Calculated properties

[r²SCAN] Ta2Te [#12]: universal anisotropy index = 0.56
[r²SCAN] RhTiRuSe4 [Cm]: universal anisotropy index = 0.43
[r²SCAN] Ta2Ru3In [#123]: universal anisotropy index = 0.11
[r²SCAN] TiTaMn2 [#123]: universal anisotropy index = 0.82
[r²SCAN] MgZr5Ru4 [#123]: universal anisotropy index = 0.66
[r²SCAN] Y5Sn2Ge2 [#64]: universal anisotropy index = 1.7
[r²SCAN] ZrGaAl6 [#65]: universal anisotropy index = 0.64
[r²SCAN] CaPdPb [#189]: universal anisotropy index = 1.1
[r²SCAN] Sc3Zr3MnTe2 [#189]: universal anisotropy index = 0.52
[r²SCAN] La4ScAg5 [#123]: universal anisotropy index = 0.81
[r²SCAN] VGa [#123]: universal anisotropy index = 2.5